Calculated properties

Task: estimate the result of a mean-field microkinetic model on RPBE//rev-vdW-DF2 (worse than guessing on published processes) for deposition of iridium on Ir(211) by thermal ALD cycles of Ir(CF3COCHCOCF3)(CO)2/HCOOH (doses: 10 Pa for 2 s then 100 Pa for 10 s, with 5 s purges, hfac: hexafluoroacetylacetonate) (remark: this model missed its lab check; every site acts as a step edge in the model; the precursor already loosens a ligand as it lands; the model has no sink for the precursor's carbon, so any that stays limits growth; no growth of Ir, with solid C favoured; that may be false, as this functional puts deposition too far uphill).
Answer: net number of Ir atoms deposited per unit area per cycle at 100 °C 0.00 atoms/nm², net number of Ir atoms deposited per unit area per cycle at 200 °C 0.00 atoms/nm² and net number of Ir atoms deposited per unit area per cycle at 300 °C 0.018 atoms/nm²